{"compound": "S substituting for Al at the (211) twin boundary in θ-CuAl2", "system": "substituting for Al on the boundary plane, one solute atom per 0.74 nm²", "method": "r2SCAN", "remark": "not checked against measurements; the solute relaxes over 1 Å off that site", "segregation energy relative to a substitutional site in bulk CuAl2 (negative = favorable segregation) [eV]": -0.04}